First-principles data

PET-MAD-S 1.6 (machine-learned potential) gives As2Ga3In3N2P2 in P1 a volume of 19.9 Å³ per atom.